DFT results

crystal  space group  case  theory  conduction band minimum below the vacuum level [eV]
VSe₂H  -  neutral hydrogen vacancy in a sheet, 48-atom cell  HISS  4.64
Zn₂SeTe  I-42d  (110) slab, 14.5 Å film  WC  3.92